Computed values

According to ωB97M-V/SMD//B3LYP-D4, Si(CH3)2(OH)–OSiH3 in an aqueous environment (before any attack on the bond shown by the dash) has a Si-O Wiberg bond order (bond to the leaving group) of 0.71, an intrinsic atomic orbital charge on the central Si of 1.73 e, an intrinsic atomic orbital charge on the leaving O of -1.01 e, a HOMO energy of -10.404 eV and a LUMO energy (may be a diffuse state) of 0.868 eV.